When an O dangling bond (backed by one Si) with F in place of the O near the interface of SiO2 on Si(110) (5.8 angstroms inside the SiO2 (amorphous) from interface 1) is calculated with HISS (remark: one site in one model; not checked against measurements), the passivation reaction energy (negative if exothermic) exchanging atoms with F2 molecules and O2 molecules (Fermi level at mid-gap of Si) is -3.07 eV.